First-principles data

When ZrTi2GeO8 [P2] (+3% uniaxial strain along [010]) is calculated with DFT-LDA, the calculated E_g (direct) is 2.582 eV.